Simulation summary

Ca-doped polar orthorhombic (Pca2_1) HfO2 with Ca on 3.12% of cation sites, compensating vacancies on 1.56% and uncompensated vacancies on 3.12% of the O sites, zero stress, one Hf31CaO61 special quasirandom structure (SQS); DFT (r2SCAN) (remark: not checked against measurements); BH: 209 GPa; shear modulus (Voigt–Reuss–Hill average): 106 GPa
polar orthorhombic Hf0.5Zr0.5O2 (space group Pca2_1) with 6.25% of the cations replaced by Sr and 6.25% by W, zero stress, one Hf14Zr14Sr2W2O64 special quasirandom structure (SQS); hybrid DFT (HSE06) (remark: not checked against measurements); BH: 163 GPa; shear modulus (Voigt–Reuss–Hill average): 92 GPa